AgLi5O2S (space group P4/mmm, tetragonal) was studied in optB88-vdW, where its energy of formation equals -1.60 eV/atom.